Simulation summary

Task: estimate the r2SCAN+rVV10 result for La(111) on a TiN(110) substrate.
Answer: work of separation (WoS) 3.03 J/m², effective work of adhesion min(W_sep, 2γ_metal) 1.70 J/m², θc 0 deg and film–substrate separation 2.03 Å

Task: estimate the r2SCAN+rVV10 result for tetragonal Ga₂Te₅(101)/cubic Si(100), fit 4.
Answer: work of interfacial separation 1.13 J/m², shortest interatomic distance across the interface 2.39 Å and interfacial dipole -0.169 eV

Task: estimate the r2SCAN+rVV10 with HSE06 band edges result for cubic Ca(111) on 4H SiC(10-10) (remark: this method failed a lab check: a barrier's change between two metals on one substrate).
Answer: Schottky barrier to the conduction band 2.07 eV and Schottky barrier to the valence band 1.07 eV

Task: estimate the r2SCAN+rVV10 with HSE06 band edges result for Fm-3m LiH(100) on P-3m1 TiS2(0001).
Answer: VBM of LiH relative to TiS₂ -0.0128 eV and CBM of LiH relative to TiS₂ 3.34 eV

Task: estimate the HSE06 + spin-orbit coupling result for the In₀.₀₆₂₅Ga₀.₉₃₇₅As/Al₀.₈₇₅Ga₀.₁₂₅As₀.₇₅Sb₀.₂₅ heterojunction grown on GaAs(001).
Answer: CBM of Al₀.₈₇₅Ga₀.₁₂₅As₀.₇₅Sb₀.₂₅ relative to In₀.₀₆₂₅Ga₀.₉₃₇₅As 0.160 eV, VBM of In₀.₀₆₂₅Ga₀.₉₃₇₅As relative to Al₀.₈₇₅Ga₀.₁₂₅As₀.₇₅Sb₀.₂₅ 0.0613 eV, calculated Eg(In₀.₀₆₂₅Ga₀.₉₃₇₅As) 1.19 eV and calculated Eg(Al₀.₈₇₅Ga₀.₁₂₅As₀.₇₅Sb₀.₂₅) 1.41 eV

Q: What does r2SCAN+rVV10 give for Hf₂Ti₃BN₄ (C2/m, no. 12) (partner: MgO(001))?
A: The work of adhesion to the MgO(001) surface from r2SCAN with the rVV10 van der Waals correction is 2.33 J/m².

Q: What does HSE06 with r2SCAN's spin-orbit shift give for Sb2Te2Se on MoO3 (remark: unreliable, as it has next to no gap)?
A: The calculated Eg(MoO₃) is 3.04 eV.

Q: What does r2SCAN+rVV10 give for orthorhombic AlInN₂(110) [wurtzite (10-10)]/trigonal SrZn₂As₂(10-11)?
A: The work of interfacial separation is 1.37 J/m², the shortest interatomic distance across the interface is 1.95 Å and the interfacial dipole is 0.318 eV.

Task: estimate the r2SCAN+rVV10 with HSE06 band edges result for chalcopyrite AgAlTe₂(110) on a SiO₂(100) [I-42d] substrate.
Answer: VBM of AgAlTe₂ relative to SiO₂ 3.67 eV and CBM of AgAlTe₂ relative to SiO₂ -2.20 eV

Task: estimate the r2SCAN+rVV10 result for tetragonal LaOF(101)/cubic InP(111)A, fit 3.
Answer: work of interfacial separation 1.11 J/m², shortest interatomic distance across the interface 2.20 Å and interfacial dipole -1.03 eV

Q: What does r2SCAN+rVV10 give for Fm-3m Au(111) on I-42d CuAlSe2(103)?
A: The shortest interatomic distance across the interface is 2.47 Å and the interfacial dipole is -0.294 eV.

Q: What does r2SCAN+rVV10 give for Ru(0001) on a rutile-type TiO₂(101) substrate?
A: The film–substrate separation is 1.76 Å.